Simulation summary

Compound, Symmetry, Functional, Result
InKC₂O₆, R3̄, MN15, onset of strong absorption (10 per μm) 8.651 eV; reflectance at 589 nm 4.325 %; refractive index at 589 nm 1.525; extinction coefficient at 589 nm 0.000; refractive index at 193 nm 1.634; extinction coefficient at 193 nm 0.000
NbBAsO, P4/nmm, DFT-PBEsol, density of states within about 0.2 eV of the Fermi level 0.444 states/eV per atom
K2CdGeO4, I-4, rMGGAC, mean electron effective mass 0.42 m_e
NiTaGe, P6̄2m, DFT-PBEsol, density of states within about 0.2 eV of the Fermi level 0.757 states/eV per atom; energy relative to the Pnma structure 82.87 meV/atom